orthorhombic SrCa2Te3 (Immm, No. 71), Te_i defect
functional: r2SCAN+rVV10 with HSE06 band edges
unpaired electrons (charge +1): 1
unpaired electrons (charge 0): 0.00

hexagonal TbTc2(0001) surface (P63/mmc, No. 194), top layer Tc, then Tb
functional: r2SCAN
work function: 3.2 eV

tetragonal Mg3ZnO4(111) surface (P4/mmm, No. 123), top layer a half-occupied layer of ZnO, then MgO, from the bulk band edges
functional: HSE06
electron affinity: 1.1 eV

orthorhombic BaMgTe2O7 (Ama2, No. 40), Vac_Te defect, on the 4b lattice site at 0.25, 0.43, 0.26
functional: r2SCAN with HSE06 band edges
remark: further charges may be stable
unpaired electrons (charge +3): 1
unpaired electrons (charge +2): 2
unpaired electrons (charge +1): 1
unpaired electrons (charge 0): 0.00

defect chalcopyrite ZnAl2Te4, Te_Al defect, on the 2b lattice site at 0, 0, 0.5
functional: HSE06
remark: further charges may be stable
transition level above valence band (+1/0): 0.82 eV
transition level below conduction band (+1/0): 1.62 eV
transition level above valence band (0/-1): 1.22 eV
transition level below conduction band (0/-1): 1.22 eV
transition level above valence band (-1/-3): 2.08 eV
transition level below conduction band (-1/-3): 0.36 eV

BiScO3 (R3c), (11-20) surface, ending in O over O and O, from the bulk band edges
functional: r2SCAN
ionization energy: 6.6 eV

Ti5VC6 (C2/m), neutral C vacancy, site 8j at 0.25 0.34 0.75, C-rich
functional: r2SCAN
formation energy: 0.4 eV

normal spinel Mg2TiO4, Al_Mg defect, at the defect's most favorable μ limit
functional: r2SCAN with HSE06 band edges
remark: further charges may be stable
formation energy with Fermi level in mid gap: -0.86 eV